We ran PET-OMAD-S (machine-learned potential) on Ag<sub>5</sub>Cl<sub>3</sub>IBr in Imm2 (remark: doubtful: the cell and its end members may not have kept one structure) and found that its mixing energy relative to Ag<sub>5</sub>Cl<sub>3</sub>I<sub>2</sub> and Ag<sub>5</sub>Cl<sub>3</sub>Br<sub>2</sub> in the Immm structure is 0.458 meV/atom.